Calculated properties

Within DFT (r2SCAN), a Cu-for-Mn substitution in NiCo5Mn2 in No. 65 (1 of 8 replaced) is found to have a density of states N(E) averaged over approximately E_F ± 0.4 eV of 0.922 states/eV per atom, a spin polarisation in the vicinity of the Fermi level of -40.30 %, a total spin magnetic moment of the cell of 59.27 μ_B and a largest atomic spin magnetic moment of 3.253 μ_B.